Simulation summary

Within DFT-r2SCAN, Al-site Pb (Pb_Al) in triiron aluminide (Fe₃Al) (Fm3̄m) (12.5% Pb-doped) is found to have a unit cell dimension a of 5.833 angstrom, an avg. dopant–NN distance (8 neighbors) of 2.617 angstrom and a volume change per atom of 2.315 %.